Calculated properties

formula  symmetry  system  functional  remark  result
Au$_{3}$SrGe  P4/nmm, #129  Au$_{\mathrm{i}}$ diffusion, path: the easiest  r2SCAN on a learned potential's paths  -  migration energy barrier 0.08 eV
CaO  -  Ca migration by the vacancy mechanism, rock-salt, charge -2  RPA+ on r2SCAN's orbitals  not checked against measurements  migration energy for a single jump over the shortest distance (3.39 Å) 2.19 eV
diamond-cubic germanium  -  H$_{\mathrm{i}}$ diffusion, charge state +1  RPA+ on HSE06's orbitals  The program warned of gap_may_close  migration energy for three-dimensional diffusion 0.60 eV
β-silicon nitride  -  Cr$_{\mathrm{i}}$ diffusion, charge state +1, unpaired electrons: 5  HSE06 hybrid DFT  this method missed its lab check  migration energy barrier in the [0 0 1] direction 0.11 eV